DFT results

With LDA, we obtain for hexagonal BaSi$_2$ (P6/mmm) (uniaxially strained by +1% along [11$\bar{2}$0], zero transverse strain) a lowest optical phonon frequency at Γ (imaginary shown as negative) of -76.32 cm^-1.